crystal; symmetry; method; volume [Å³ per atom]
SmCuO3; R-3c, rhombohedral; r2SCAN+U; 11.0